Computed values

r2SCAN+rVV10 run on α-cristobalite SiO2(101) with 4.9 single silanols per nm², surface O atom (bonded to H and Si, and to Hf of the adsorbate; donating an H bond to O; 0.1 Å below the adsorbate-free surface's top heavy atom) beside the adsorbed product of the step O-HfI3* + H2O → O-HfI2(OH)* + HI (earlier: HfI4 binds at O-H and loses I as HI), coverage 0.61 per nm² (remark: the product may have lower forms) finished: bond length O-H = 0.98 Å, bond length O-Si = 1.68 Å, bond length O-Hf (to the adsorbate) = 2.31 Å, hydrogen-bond length from H to its acceptor (donated to O) = 2.12 Å
r2SCAN+rVV10 run on a-Al₂O₃ with OH coverage of 7.2 nm⁻², surface O atom (bonded to H and Al, and to Si of the adsorbate; 0.1 Å below the adsorbate-free surface's top heavy atom) beside intact adsorbed SiHCl3, coverage 0.90 per nm² (remark: one small patch, and a learned potential made the glass; the surface is metastable, as it has a lower form; at best metastable, as a reacted form is lower; a bond of the surface opens) finished: bond length O-H = 0.96 Å, bond length O-Al = 1.84 Å, bond length O-Si (to the adsorbate) = 1.85 Å
r2SCAN+rVV10 run on hydroxylated monoclinic HfO2(-111), with 2.3 terminal OH and 2.3 bridging OH per nm², surface O atom (bonded to H and Hf, and to Si of the adsorbate; 0.1 Å above the adsorbate-free surface's top heavy atom) beside intact adsorbed SiF4, coverage 0.76 per nm² finished: bond length O-H = 0.96 Å, bond length O-Hf = 2.11 Å, bond length O-Si (to the adsorbate) = 1.80 Å
r2SCAN+rVV10 run on clean (100) surface of silicon with p(2×2) ordering of buckled dimers, O atom (bonded to H and C) of intact adsorbed hexafluoroacetylacetone (enol), coverage 0.85 per nm² finished: bond length O-H = 0.97 Å, bond length O-C = 1.44 Å, height above the adsorbate-free surface's top heavy atom = 1.8 Å